DFT results

r2SCAN meta-GGA gives a (100) film of vanadium dioxide (VO$_2$) (approximately 9 Å thick) a calculated electronic band gap of 0.00 eV.
HSE06@PBE gives trigonal GaAlPAs [P3m1, trigonal] a calculated electronic band gap of 1.84 eV.